Calculated properties

Q: What does r²SCAN+SOC give for the (100) facet of MgTiIrPt (space group I-4m2) (4.1 Å thick) (remark: doubtful: it includes the strain energy of another functional's geometry)?
A: The specific surface energy is 1.85 J/m².

Task: estimate the vdW-DF2 result for the (11-20) surface of Pb3Sn2STe4 (space group R3m) (4.4 Å film) (remark: doubtful: it includes the strain energy of another functional's geometry).
Answer: specific surface energy 0.20 J/m²

Q: What does HSE03 give for the (001) facet of Nb2W (space group I4/mmm) (4.9 Å thick) (remark: doubtful: it includes the strain energy of another functional's geometry)?
A: The specific surface energy is 2.61 J/m².

Q: What does r2SCAN meta-GGA give for the (100) facet of Ni3Cu2Ga (space group Cmmm) (7.3 Å thick)?
A: The specific surface energy is 2.05 J/m².